Calculated properties

formula & symmetry & case & theory & result \\
\hline
CdZn2SeTeS & Cm & - & r²SCAN & hole eff. mass (directional harmonic avg.) 0.341 m_0; Hill shear modulus 22.82 GPa; VRH-averaged elastic modulus E 60.35 GPa; VRH Poisson's ratio 0.323; polycrystalline longitudinal elastic wave velocity v$_{l}$ 4.073 km/s \\
ThNF (thorium nitride fluoride) & R$\bar{3}$m, no. 166 & +2.25% biaxial strain in the (0001) plane, other dimensions held & SevenNet-0 (machine-learned potential) & strain energy 15.04 meV atom⁻¹; mean biaxial stress (tension positive) 6.436 GPa \\